Simulation summary

first transition state in the aqueous cleavage of the Sc-O bond of Sc(OH)2(H2O)-OSi(OH)3 (a cluster model of a silicate of Sc) by H2O2 (keeping its O-O bond), 3 further explicit waters, etchant at 1 mol/L, a path on which the metal first binds the new group; at this point: Sc-O forms | B3LYP-D4/C-PCM | scandium–oxygen separation along the bond to the leaving group: 1.995 Å | unsigned wavenumber of the imaginary mode: 88 cm-1 | interatomic distance r(Sc-O) for the developing bond: 3.128 Å | angle θ between the incipient bond and the bond to the leaving group (LG): 86 degrees
gas-phase conversion of Sc(OH)2Br to Sc(OH)3 via protonolysis by H2O with release of HBr | ωB97X-D3(BJ) (remark: a structure keeps a stray imaginary mode) | r(Sc–O) for the bond formed in the first product: 1.88 Å | Mayer bond order of the new Sc-O bond in the first product: 0.91 | Hirshfeld charge q(Sc) in the first product: 0.85 e
TS3 (Sc(OH)F(H2O)-OSc(OH)2(H2O) + H3PO4, Sc–O cleavage path, Sc2O3 cluster model, aq.), 3 further explicit waters, etchant at 1 mol/L, a path on which the metal first binds the new group; at this point: Sc-O breaks | B3LYP-D4/C-PCM | scandium–oxygen separation along the bond to the leaving group: 2.782 Å
the second intermediate in the aqueous cleavage of the Sc-O bond of Sc(OH)2(H2O)-OSi(OH)3 (a cluster model of a silicate of Sc) by HCl, 3 further explicit waters, etchant at 1 mol/L, its parts already together, a path on which the metal first binds the new group; at this point: with the bond whole and a new group other than water on the metal | B3LYP-D4/C-PCM | scandium–oxygen separation along the bond to the leaving group: 2.317 Å | internuclear separation R(Sc–Cl) of the new bond: 2.523 Å | bond angle between the newly attached and departing groups: 85 degrees